DFT results

Formula, Space group, Case, Functional, Result, lab value
gallium phosphide, No. 216, lattice fixed to that of GaAs, GW (G₀W₀@PBE), theoretical VBM–CBM gap 1.13 eV, "unstrained GaP (sphalerite, F-43m): band gap 2.35 eV (298 K)"
ZrGeO4, Cmmm, -, DFT-PBEsol, static ε_r 24.4, -